{"formula": "AlLa₃S₇V", "sg": "P6₃, No. 173", "xc": "r²SCAN", "mean field temperature [K]": 399, "Curie Weiss temperature [K]": -313, "magnon bandwidth [meV]": 81, "fastest magnon speed [km/s]": 38, "slowest magnon speed [km/s]": 0.48}
{"formula": "CoCsNpSe₃", "sg": "Cmcm, No. 63", "xc": "r²SCAN+rVV10", "electrons per atom (filled shells, Cs 5p)": 6.0, "band centre from the valence band top (filled shells, Cs 5p) [eV]": -8.71, "electrons per atom (filled shells, Co 3d)": 7.6, "band centre from the valence band top (filled shells, Co 3d) [eV]": -2.05, "electrons per atom (filled shells, Np 6d)": 2.4, "electrons per atom (filled shells, Np 5f)": 4.0}
{"formula": "AgAlMg₅", "sg": "C2/c, No. 15", "xc": "r²SCAN", "resistivity times mean free path along worst axis [×10⁻¹⁶ Ω m²]": 17.0}
{"formula": "Cu₂RhSr₈", "sg": "C2/m, No. 12", "xc": "r²SCAN+rVV10", "formation energy [eV per atom]": -0.01}
{"formula": "LaTbS3", "sg": "Pnma", "xc": "r²SCAN shifted to the HSE06 gap", "refractive index at long wavelengths": 2.61, "electronic permittivity": 6.80, "refractive index at 589 nm": 2.83, "birefringence at long wavelengths": 0.039, "birefringence at 589 nm": 0.048, "onset of direct absorption at 1 per μm [eV]": 2.41}
{"formula": "Hf₄NiZn₃", "sg": "P4/mmm, No. 123", "xc": "r²SCAN", "shear modulus [GPa]": 48.4, "Young's modulus [GPa]": 129, "Poisson ratio": 0.33, "density [g/cm³]": 11.7, "hydrostatic bulk modulus [GPa]": 130, "universal anisotropy index": 1.2}
{"formula": "IrMnTi₂", "sg": "P4/mmm, No. 123", "xc": "r²SCAN", "mean Bader charge (Ti) [e]": 1.40, "mean Bader charge (Mn) [e]": -0.68, "mean Bader charge (Ir) [e]": -2.12}
{"formula": "Rh₄Si₂Zn", "sg": "P4/mmm, No. 123", "xc": "r²SCAN", "mean Bader basin volume (Rh) [Å³]": 16.4, "mean Bader basin volume (Zn) [Å³]": 9.0, "mean Bader basin volume (Si) [Å³]": 10.0}
{"formula": "CdCl₂HgP", "sg": "C2/m, No. 12", "xc": "HSE06", "theoretical band gap [eV]": 2.92}
{"formula": "Ag₂CuFeO₄", "sg": "P2/m, No. 10", "xc": "r²SCAN+U shifted to the HSE06 gap", "refractive index at long wavelengths": 3.02, "electronic permittivity": 9.12, "refractive index at 589 nm": 3.36, "birefringence at long wavelengths": 0.247, "birefringence at 589 nm": 0.353, "onset of direct absorption at 1 per μm [eV]": 1.42}
{"formula": "Ag₂Au₂Mg", "sg": "C2/m, No. 12", "xc": "r²SCAN", "reflectance (450 nm) [%]": 60, "reflectance (550 nm) [%]": 79, "reflectance (633 nm) [%]": 86, "reflectance (650 nm) [%]": 87}
{"formula": "Nd₃Os", "sg": "Pnma, No. 62", "xc": "r²SCAN", "states at the Fermi level per eV per atom of its element (Nd 5d)": 0.87, "states at the Fermi level per eV per atom of its element (Os 5d)": 0.39}